First-principles data

solid Ti(C11H19N2)3(C4H6N3) (C11H19N2 has SMILES CC(C)(C)c1cc(C(C)(C)C)[n-]n1, C4H6N3 has SMILES Cc1n[n-]c(C)n1), type: molecular crystal, space group: P21/c, Z (primitive): 4, model: ordered (actual crystal disordered) | rev-vdW-DF2 | mean bond length ⟨d(Ti–N)⟩: 2.042 angstrom | shortest intermolecular nitrogen–hydrogen contact distance: 2.51 angstrom | shortest intermolecular H···H distance: 2.14 angstrom | shortest intermolecular carbon–hydrogen contact distance: 2.77 angstrom